compound	symmetry	case	theory	surface energy σ [J/m2]
Ga2AlAs3	Imm2	(010) surface, 18.1 Å film	GGA-PBEsol	0.67